When FeRhPd2 (P4/mmm) (with the lattice vectors of FeRhNi2) is calculated with r²SCAN, the magnetic moment per atom is 1.14 μ_B/atom. We ran GGA-PBEsol on ordered Cd0.2Hg0.8Se0.4Te0.6 (C2/m) and found that its ΔHf is -0.13 eV/atom. When CaBiPO6 (P312) is calculated with CAM-B3LYP, the calculated electronic band gap is 6.06 eV. We ran r²SCAN on Sc6MnGeN (F-43m) (remark: doubtful: it includes the strain energy of another functional's geometry) and found that its ΔHf is -0.70 eV/atom.